Computed values

Q: What does harmonic transition-state theory on optB88-vdW//rev-vdW-DF2 give for the conversion of adsorbed TaI$_{5}$ and adsorbed AlH$_{2}$ into adsorbed TaI$_{4}$ and adsorbed AlH$_{2}$I on Al-terminated Al$_{3}$Ta(110) (remark: the same calculation in rev-vdW-DF2 missed its lab check on barriers; further bonds break past the saddle)?
A: The 300 °C reverse rate constant per site at unit coverages, log10(k/s⁻¹) is -2.6.

Task: estimate the harmonic transition-state theory on rev-vdW-DF2 result for the reaction SiI3* → SiI2* + I* on Ni/Si-terminated NiSi(111) (remark: this method missed its lab check on barriers; the surface itself rearranges; a bond is so stretched that an adsorbate may be little more than its pieces).
Answer: 300 °C reverse rate constant per site at unit coverages, log10(k/s⁻¹) 5.4

Task: estimate the harmonic transition-state theory on RPBE//rev-vdW-DF2 result for the reaction MoCp2(NH)* → MoCp(NH)* + (Cp)* on Mo/N-terminated β-Mo2N(001) (remark: the barrier may be far too high, as the path may not begin at the reactant's lowest pose).
Answer: 300 °C reverse rate constant per site at unit coverages, log10(k/s⁻¹) -0.8

Task: estimate the harmonic transition-state theory on r2SCAN+rVV10//rev-vdW-DF2 result for H elimination from cyclo[CH$_{2}$CH$_{2}$CHCHCH$_{2}$CHCHCH]* to give cyclo[CH$_{2}$CHCHCHCH$_{2}$CHCHCH]* + H* on the Si-terminated (011) face of PtSi (b < a < c) (remark: the same calculation in rev-vdW-DF2 missed its lab check on barriers).
Answer: 300 °C reverse rate constant per site at unit coverages, log10(k/s⁻¹) 1.7

Task: estimate the harmonic transition-state theory on r2SCAN+rVV10//rev-vdW-DF2 result for I2* → 2 I* on the Al-terminated (110) surface of Al$_{3}$Ti (remark: the same calculation in rev-vdW-DF2 missed its lab check on barriers; no saddle, as the path falls straight to the products; a reactant or product has no intact minimum).
Answer: 300 °C reverse rate constant per site at unit coverages, log10(k/s⁻¹) 6.9

Q: What does harmonic transition-state theory on rev-vdW-DF2 give for loss of one H atom from adsorbed SiHCl to the surface, forming SiCl* and H*, on Si-terminated MoSi$_{2}$(112) in the tetragonal phase (remark: this method missed its lab check on barriers; the surface itself rearranges; the barrier may be too low, as DFT didn't follow the whole path)?
A: The 300 °C reverse rate constant per site at unit coverages, log10(k/s⁻¹) is 6.5.

Q: What does harmonic transition-state theory on optB88-vdW//rev-vdW-DF2 give for the surface reaction AlH(CH$_{3}$)$_{2}$(ads) + CuCl(ads) → AlH(CH$_{3}$)$_{2}$Cl(ads) + Cu(ads) on Al-terminated θ-CuAl$_{2}$(001) (remark: the same calculation in rev-vdW-DF2 missed its lab check on barriers; an adsorbate has partly split; the surface itself rearranges; no saddle, as the path falls straight to the products)?
A: The 300 °C reverse rate constant per site at unit coverages, log10(k/s⁻¹) is 7.7.

Task: estimate the harmonic transition-state theory on RPBE//rev-vdW-DF2 result for the reaction TaBr4* → TaBr3* + Br* on Si-terminated TaSi2(10-12) (remark: the surface itself rearranges).
Answer: 300 °C reverse rate constant per site at unit coverages, log10(k/s⁻¹) 7.4

Q: What does harmonic transition-state theory on rev-vdW-DF2 give for the reaction Nb(CH3)3Cl* → Nb(CH3)2Cl* + CH3* on Si-terminated NbSi2(10-12) (remark: this method missed its lab check on barriers; the surface itself rearranges; the path may rise further; the barrier may be too low, as DFT didn't follow the whole path; only an estimate, as no saddle converged)?
A: The 300 °C reverse rate constant per site at unit coverages, log10(k/s⁻¹) is 0.3.

Q: What does harmonic transition-state theory on r2SCAN+rVV10//rev-vdW-DF2 give for the elementary step CNH* → CN* + H* at the Al/Sc-terminated (111) surface of Al$_{3}$Sc (remark: the same calculation in rev-vdW-DF2 missed its lab check on barriers; the surface itself rearranges)?
A: The 300 °C reverse rate constant per site at unit coverages, log10(k/s⁻¹) is -0.1.

Q: What does harmonic transition-state theory on rev-vdW-DF2 give for Co(PF$_{3}$)$_{2}$(ads) → Co(PF$_{3}$)(ads) + PF$_{3}$(ads) on mixed-terminated (Co/Si) CoSi(100) (remark: this method missed its lab check on barriers; no saddle, as the path falls straight to the products)?
A: The 300 °C reverse rate constant per site at unit coverages, log10(k/s⁻¹) is 11.7.

Task: estimate the harmonic transition-state theory on r2SCAN+rVV10//rev-vdW-DF2 result for the loss of one Cl atom from adsorbed MoOCl$_{4}$ to the Mo(110) surface, leaving MoOCl$_{3}$* and Cl*, at an oxygen precoverage of 5.3 atoms per nm² (1.12 nm² cell) (remark: the same calculation in rev-vdW-DF2 missed its lab check on clean surfaces' barriers; it may split as it lands; the layer rearranges into a higher form than its reference, and a lower one may exist).
Answer: 300 °C reverse rate constant per site at unit coverages, log10(k/s⁻¹) 4.8

Q: What does harmonic transition-state theory on rev-vdW-DF2 give for the reaction AlH(CH3)2Cl* → Al(CH3)2Cl* + H* on Al/Ir-terminated IrAl(110) (remark: this method missed its lab check on barriers)?
A: The 300 °C reverse rate constant per site at unit coverages, log10(k/s⁻¹) is 11.0.

Task: estimate the harmonic transition-state theory on r2SCAN+rVV10//rev-vdW-DF2 result for the reaction Ti(cyclo[CCHCHCHCH])(CH3)2(Cp)* → Ti(CH3)2(Cp)* + cyclo[CCHCHCHCH]* on N/Ti-terminated TiN(100) (remark: the same calculation in rev-vdW-DF2 missed its lab check on barriers; a lower minimum than the products' lies just after the saddle; only an estimate, as no saddle converged).
Answer: 300 °C reverse rate constant per site at unit coverages, log10(k/s⁻¹) 7.4

Task: estimate the harmonic transition-state theory on r2SCAN+rVV10//rev-vdW-DF2 result for the reaction AlCl4* → AlCl3* + Cl* on Al/Co-terminated CoAl(110) (remark: the same calculation in rev-vdW-DF2 missed its lab check on barriers; the barrier may be too low, as DFT didn't follow the whole path; the slab's lower magnetic state isn't used).
Answer: 300 °C reverse rate constant per site at unit coverages, log10(k/s⁻¹) 11.3

Q: What does harmonic transition-state theory on r2SCAN+rVV10//rev-vdW-DF2 give for the elementary step AlHI* → AlH* + I* at the Al/Rh-terminated (110) surface of RhAl (remark: the same calculation in rev-vdW-DF2 missed its lab check on barriers)?
A: The 300 °C reverse rate constant per site at unit coverages, log10(k/s⁻¹) is 6.8.

Q: What does harmonic transition-state theory on optB88-vdW//rev-vdW-DF2 give for the dissociation of star-shaped C4* into CCC* and C* on Ir(211) (star-C4: three bare carbon atoms around a fourth) (remark: the same calculation in rev-vdW-DF2 missed its lab check on barriers)?
A: The 300 °C reverse rate constant per site at unit coverages, log10(k/s⁻¹) is -1.3.

Task: estimate the harmonic transition-state theory on RPBE//rev-vdW-DF2 result for the breakup of surface-bound Ru(PF$_{3}$) into surface-bound Ru and PF$_{3}$ fragments on (0001)-oriented ruthenium predosed with oxygen to a surface density of 9.8 atoms/nm² (1.02 nm² cell) (remark: the layer rearranges into a higher form than its reference, and a lower one may exist; the barrier may be too high, as the path starts above the reactants' lowest state; the saddle has no imaginary mode on a rigid slab).
Answer: 300 °C reverse rate constant per site at unit coverages, log10(k/s⁻¹) 3.3

Task: estimate the harmonic transition-state theory on r2SCAN+rVV10//rev-vdW-DF2 result for the Al(CH$_{3}$)$_{3}$Cl* + TiCl$_{3}$* ⟶ Al(CH$_{3}$)$_{2}$Cl* + Ti(CH$_{3}$)Cl$_{3}$* step at the Al-terminated γ-TiAl (110) slab (remark: the same calculation in rev-vdW-DF2 missed its lab check on barriers; the saddle is only one stage's, and another may be higher; DFT didn't follow the whole path; the slab's lower magnetic state isn't used).
Answer: 300 °C reverse rate constant per site at unit coverages, log10(k/s⁻¹) 4.2

Q: What does harmonic transition-state theory on RPBE//rev-vdW-DF2 give for the reaction cyclo[C(CH2CH3)CH2CH2CH2CH]* → cyclo[C(CH2CH3)CH2CH2CHCH]* + H* on Ru/Si-terminated CsCl-type RuSi(110)?
A: The 300 °C reverse rate constant per site at unit coverages, log10(k/s⁻¹) is 7.7 and the log10 of the reactive sticking probability at 300 °C is -19.4.

Q: What does harmonic transition-state theory on r2SCAN+rVV10//rev-vdW-DF2 give for the dissociation of adsorbed SiH$_{2}$F$_{2}$ into adsorbed SiH$_{2}$F and F on Rh(211) (remark: the same calculation in rev-vdW-DF2 missed its lab check on barriers; a bond is so stretched that an adsorbate may be little more than its pieces; it probably has a faster way to split; only an estimate, as no saddle converged; the slab's lower magnetic state isn't used; a reactant or product has no intact minimum)?
A: The 300 °C reverse rate constant per site at unit coverages, log10(k/s⁻¹) is 13.1.

Q: What does harmonic transition-state theory on r2SCAN+rVV10//rev-vdW-DF2 give for Si$_{3}$H$_{8}$(ads) → SiH$_{3}$SiH$_{2}$(ads) + SiH$_{3}$(ads) on mixed-terminated (Co/Si) CoSi$_{2}$(110) (remark: the same calculation in rev-vdW-DF2 missed its lab check on barriers; a bond is so stretched that an adsorbate may be little more than its pieces; a lower path, on which other bonds change too, may exist; it probably has a faster way to split; only an estimate, as no saddle converged; a reactant or product has no intact minimum)?
A: The 300 °C reverse rate constant per site at unit coverages, log10(k/s⁻¹) is -12.1.

Task: estimate the harmonic transition-state theory on rev-vdW-DF2 result for the fragmentation of surface-bound SiI$_{3}$N(C(CH$_{3}$)(NCH$_{3}$))(CH$_{3}$) into SiI$_{3}$ and N,N'-dimethylacetamidinate (Me-amd) adsorbates on δ-Ni$_{2}$Si(100) with nickel termination (lattice constants b < a < c) (Me-amd: N,N'-dimethylacetamidinate) (remark: this method missed its lab check on barriers; the path may rise further; only an estimate, as no saddle converged; further bonds break past the saddle).
Answer: 300 °C reverse rate constant per site at unit coverages, log10(k/s⁻¹) -4.4 and log10 of the reactive sticking probability at 300 °C 0.0

Q: What does harmonic transition-state theory on r2SCAN+rVV10//rev-vdW-DF2 give for the dissociation of adsorbed AlCl$_{2}$ into adsorbed AlCl and Cl on W(110) (remark: the same calculation in rev-vdW-DF2 missed its lab check on barriers)?
A: The 300 °C reverse rate constant per site at unit coverages, log10(k/s⁻¹) is 6.0.